Calculations on an Ir atom occupying a Si lattice site (Ir(Si)) in C40 molybdenum disilicide (sublattice concentration 1/18) with r²SCAN yield a lattice constant a of 4.650 Å, a lattice constant c of 6.501 Å, a mean distance from the doped site to its 10 nearest neighbours of 2.620 Å and a change in volume per atom of 1.653 %.

Calculations on the (1 0 1) ScTa2Ga4 surface (space group #139) (4.2 Å slab) with GGA-PBEsol yield a computed band gap of 0.0 eV.

Calculations on the (0 1 0) Au4Sn2Bi3 surface (space group #12) (4.2 Å slab) with r²SCAN yield a surface energy of 0.4 J/m².

With SevenNet-l3i5 (machine-learned potential), we obtain for Fe3Co3Ni (space group #160) a formation energy of 0.0 eV per atom.

With DFT-LDA, we obtain for As substituting for N in Hf6InN (space group R-3) (1 in 4) (remark: doubtful: it includes the strain energy of another functional's geometry) a substitution energy of 4.5 eV.

Calculations on Zr2TiCu (space group #123) with PET-MAD-S 1.6 (machine-learned potential) yield a volume of 19 Å³ per atom.

With rVV10, we obtain for a 2D sheet of CdPSe2S (space group #12) (1-layer slab) a formation energy of -0.3 eV per atom.

Calculations on an O atom occupying a S lattice site (O(S)) in Cs2NbSBr5 (space group #107) (sublattice concentration 1/4) with r²SCAN yield a lattice constant a of 7.544 Å, a lattice constant c of 11.11 Å, a mean distance from the doped site to its nearest neighbour of 1.712 Å and a change in volume per atom of -0.224 %.